Computed values

Crystal & Symmetry & Theory & ΔH$_f$ [eV per atom] \\
\hline
La$_4$N$_2$S$_3$ & Pnnm & PBE & -1.9 \\